Computed values

At the EAM (force field) level, Ni5 Ta1 (F-43m) (-1.2% [111] uniaxial strain) shows a strain energy of 1.019 meV/atom and a uniaxial stress (+ tensile, − compressive) of -2.303 GPa.

At the r2SCAN meta-GGA level, InSn (P4/mmm) (-2% uniaxial strain along [100]) (remark: doubtful: the k-mesh, or the interpolation on it, may be too coarse) shows a strain energy of 2.554 meV/atom and a uniaxial stress (+ tensile, − compressive) of -1.447 GPa.

According to PET-MAD-S 1.6+D3(BJ) (machine-learned potential), tetragonal lead titanate (P4mm) (-1% biaxial strain parallel to (110)) (remark: doubtful: it relaxed to a cell whose proportions differ from the given one's by over 8%) has a strain energy of 1.620 meV/atom and a mean in-plane normal stress in the tension-positive convention of -2.098 GPa.

At the DFT (PBEsol) level, wolframite-type magnesium tungstate (P2/c) ([100]–[010] shear strain: +3.38%) shows a strain energy of 1.745 meV/atom and a shear stress of 1.536 GPa.